Ru3 Ta4 W2 in P3̄m1, trigonal | DFT (PBEsol) | electrical resistivity at 300 K: 57 micro-ohm cm
B4 Hf1 Mg1 in P6/mmm, hexagonal, 2/2 superlattice | r2SCAN meta-GGA | electrical resistivity at 300 K: 9 micro-ohm cm